Calculated properties

formula & symmetry & case & method & remark & result \\
\hline
InGa5P5As & No. 8 & selenium-on-phosphorus substitution (site 5 of 5), substitution level 1/15 & HSE06 & - & calculated largest energy gap near the Fermi level 0.900 eV; calculated HOMO-LUMO energy gap ΔE_HL 0.000 eV \\
disodium calcium diphosphate (Na2CaP2O7) & No. 2 & neutral phosphorus monovacancy (site 1 of 2), periodic cell with 48 atoms & HISS & doubtful & calculated largest energy gap near the Fermi level 3.425 eV \\